r2SCAN gives La3ScS6 in Pnnm a formation enthalpy of -2.5 eV per atom.